Compound; Symmetry; System; Theory; Remark; Electron affinity (EA) [eV]; observed
Ba₂MgSO₆; Fm3̄m; (1 1 0) slab, 8.2 Å film; PBEsol; -; 3.86; -
Rb₂AgCoCl₆; P3̄m1; (101̄0) slab, 5.9 Å film; r²SCAN; -; 4.02; -
HfGeSe; P4/nmm; (1 0 0) slab, 11.1 Å film; r2SCAN+D3(BJ)-ATM; -; 4.38; -
SrAg₂Te₂; P3̄m1; (112̄0) slab, 11.6 Å film; r2SCAN+rVV10; -; 2.96; -
MgSnGe₂O₆; C2/c; (0 0 1) slab, 8.0 Å film; HSE06; -; 3.24; -
SrS3; -; (100) film, about 13 Å thick, with O for the outermost S; BEEF-vdW; doubtful: the cells may differ in a second way, such as a distortion that only some of them made, so their differences needn't come from the stated change; 3.37; -
AgBiF₄; P4/mmm; (1 0 1) slab, 6.5 Å film; vdW-DF3-opt2; -; 4.12; -
Hg2STe; I-42d; (110) surface, 8.8 Å film; PBEsol; -; 4.51; -
In₂Ga₂S₃Se₃; C2; (1 0 0) slab, 14.3 Å film; mBEEF; -; 5.44; -
Ga₃AlN₂P₂; R3m; (112̄0) slab, 7.0 Å film; r²SCAN; -; 4.22; -
YFeF₆; C2/m; nanosheet, 2 layers; r²SCAN; -; 6.38; -
SrBi2O4; R-3m; sheet, 1 layer; HSE06+D3; -; 1.12; -
Hf3S2SeTe3; R3; sheet, 1 layer; HSEsol; doubtful; 4.63; -
indium monophosphide (InP); P4₂/mnm; (0 0 1) slab, 10.4 Å film; r²SCAN; -; 4.25; InP (cubic, F-43m): electron affinity 4.38 eV
PtPdSe₄; C2/m; nanosheet, 1 layer; OFR2; -; 4.76; -
W₂S₃Te; C2/m; nanosheet, 1 layer; HSE06+D3(BJ); doubtful; 4.15; -
MgPb₂Se₃; P3̄m1; (101̄0) slab, 10.8 Å film; WC; -; 3.73; -
BiIn₃S₆; P2₁/m; (0 1 0) slab, 3.9 Å film; HISS+SOC; -; 4.44; -
BeCd₃S₄; I4̄2m; (1 0 0) slab, 14.0 Å film; HSE06; -; 5.08; -
Li₄SrAs₂; R3̄m; (112̄0) slab, 6.6 Å film; HISS; -; 2.99; -
cubic dimagnesium silicide; -; (3 1 1) slab, 17.2 Å film; rSCAN; -; 3.81; -
ScAsSe; Pnma; (0 0 1) slab, 4.5 Å film; r2SCAN+D3(BJ)-ATM; -; 5.12; -
AgTlO₂; R3̄m; (112̄0) slab, 6.9 Å film; HSE06; doubtful: this k-mesh is coarse for a metal; 4.85; -
SnHgS₂; P3̄m1; (101̄0) slab, 12.6 Å film; r2SCAN+D3(BJ)-ATM; -; 5.15; -
Bi₂STeI₂; -; Br_{I} center (site 2 of 2) in a sheet, 1 in 12; r²SCAN; doubtful; 4.68; -
RbNaTlBi; -; thin film exposing the (112̄0) face, about 11 Å thick (on the ordered crystal's own axes); TM; -; 2.34; -
gallium(III) antimonide (GaSb); P4₂/mnm; (0 0 1) slab, 6.5 Å film; HSE06; -; 4.65; GaSb (F-43m): electron affinity 4.1 eV
Ca₂MgO₃; Immm; (0 0 1) slab, 19.5 Å film; LDA; -; 1.53; -
HfZrTi₂Se₈; -; nanosheet; HSE06; -; 5.16; -
Sr2ZnNAs; P21/m; (100) surface, 19.5 Å film; TM; -; 1.64; -
MgPbSnSe₃; P3m1; (112̄0) slab, 4.1 Å film; WC; -; 3.27; -
LaCrF₆; Fm3̄m; (0 0 1) slab, 8.4 Å film; HSE06; -; 3.24; -